Crystal  Case  Functional  Remark  Height of the +2/0 charge-state transition level above the valence band maximum of monoclinic HfO2 [eV]
V_O with 2 added H near the m-HfO2(001)/a-SiO2 interface  at a depth of 0.5 Å in monoclinic HfO2 from interface 2  HSE06 hybrid DFT  one site in one model; a nearby site is lower; a lower state of another sort isn't counted; includes a wider rearrangement of the stack; this method missed its lab check  2.96